Computed values

compound; space group; case; theory; result
monoclinic Y2Sc5N7; C2/m, No. 12; -; PBEsol; volume 12.1 Å³/atom
rhombohedral SnHfO4; R-3m, No. 166; 7.5 GPa; PBEsol; static permittivity 22.4
monoclinic Mn2CrTlO6; P2_1/c, No. 14; -; PBE+U; "lattice constant a 5.553 Å; lattice constant b 5.470 Å; lattice constant c 9.296 Å; β of the conventional cell 118.5 °"
monoclinic HgCd3Mg2Te6; Cm, No. 8; under biaxial strain of +3% in the (100) plane; HSE06@PBE; computed band gap 1.27 eV